Calculations on SrPbW2O8 (strontium lead tungsten oxide) (I-4, no. 82) with LDA yield an alloy formation enthalpy from the I41/a parent compounds PbWO4 and SrWO4 of -0.165 meV per atom.